Formula  Space group  Theory  r2SCAN-calculated ε_inf
Y₆RuI₁₀  No. 2  r2SCAN  7.13
CaBi2Te2S2  R-3m  r2SCAN  11.56